Compound  System  Functional  Remark  Pressure coefficient of the transition level's height above the valence band (+2/+1) [meV/GPa]  Pressure coefficient of the transition level's depth below the conduction band (+2/+1) [meV/GPa]
rhombohedral perovskite lanthanum aluminum oxide  N_{O}-V_{La} complex, lowest-energy structure taken separately for each charge  r2SCAN meta-GGA  rough, as the host's stress is far from linear; its two charges lie on unlike sites or axes; not checked against measurements  -21  15